Calculated properties

Compound  System  Theory  Remark  Transition level above valence band of In0.5Ga0.5As (+1/0) [eV]  Transition level above valence band of In0.5Ga0.5As (+1/-1) [eV]  Transition level above valence band of In0.5Ga0.5As (0/-1) [eV]
Si replacing Ga near the interface between an Al$_{2}$O$_{3}$ overlayer and cation-terminated In$_{0.5}$Ga$_{0.5}$As(001)  3.7 Å into the In0.5Ga0.5As from interface 1, the upper cation-terminated (001) face of In0.5Ga0.5As against Al2O3  HISS  one site in one model; one charge is only metastable; includes a wider rearrangement of the stack; the same calculation in HSE06 missed its lab check  1.56  1.40  1.24